DFT results

Ru(0001) (bare) vs. AlN(0001) (top Al sites: 3/4 NH2, 1/4 NH3), initial uptake of bis(ethylcyclopentadienyl)ruthenium after the inhibitor acetic acid (100 Pa; a layer with a one-molecule gap in each cell wherever it stays), gas-phase precursor at a pressure of 10 Pa | transition-state theory on optB88-vdW//r²SCAN+rVV10 (no better than guessing on published processes) (remark: r2SCAN+rVV10 missed its lab check on sticking probabilities; first steps on ideal surfaces, not a film's selectivity; this approach missed its lab check on selectivity; uptake on AlN may be too low; uptake on Ru(0001) is rough) | base-10 logarithm of the uptake rate on Ru(0001) relative to AlN at 150 °C 23.2 | base-10 logarithm of the uptake rate on Ru(0001) relative to AlN at 250 °C 18.6 | base-10 logarithm of the uptake rate on Ru(0001) relative to AlN at 350 °C 15.5